Calculated properties

A-type lanthanum oxide, complex of a F atom occupying an O lattice site and a Zr atom occupying a La lattice site, defect charge +1, S = 1/2, O position (6 × La, d$_{avg}$ = 2.73 Å), ~C1 point symmetry
functional: PBEsol on HSE06 geometries
net spin on all the F atoms: 0.00 electrons
net spin on all the La atoms: 0.34 electrons
net spin on all the O atoms: 0.41 electrons
net spin on all the Zr atoms: 0.25 electrons

orthorhombic hafnium oxide (space group Pca2$_1$), complex of a F atom occupying an O lattice site and a F atom occupying an O lattice site, -1 charge state, spin-1/2, at O sites with 3 and 4 Hf neighbors at average distances of 2.10 and 2.18 Å respectively, near-C1 symmetry
functional: HSE
remark: this charge is never the stable one; the electron may be partly the host's own
net spin on all the F atoms: 0.02 electrons
net spin on all the Hf atoms: 0.69 electrons
net spin on all the O atoms: 0.29 electrons